DFT results

crystal; method; remark; log10 of the high-pressure rate constant in s⁻¹ (200 °C); log10 of the high-pressure rate constant in s⁻¹ (300 °C); log10 of the high-pressure rate constant in s⁻¹ (400 °C)
gas-phase reaction V(NtBu)(NMe2)3 → V(NtBu)H(NMe2)2 + MeN=CH2; transition-state theory on PBE0-D3(BJ); not checked against measurements; -9.3; -5.4; -2.7